{"compound": "surface obtained by adding 9.1 O atoms per nm² to bare Cu(111)", "system": "recoil ejection of Cu from the surface, kick along the outward normal to the Cu atom, which has 6 Cu-Cu and 2 Cu-O bonds to the surface and lies 0.75 Å below the highest atom, 0.66 nm² cell at 0 K, one trajectory after a recoil of 7.825 eV", "method": "r2SCAN molecular dynamics", "remark": "may be off, as the trajectory didn't conserve energy well", "displacement of Cu along the outward surface normal after 10.52 fs [Å]": 0.50, "displacement of Cu along the outward surface normal after 22.64 fs [Å]": 1.04, "displacement of Cu along the outward surface normal after 36.05 fs [Å]": 1.57, "displacement of Cu along the outward surface normal after 48.67 fs [Å]": 2.01, "displacement of Cu along the outward surface normal after 66.07 fs [Å]": 2.54, "displacement of Cu along the outward surface normal after 87.07 fs [Å]": 3.06}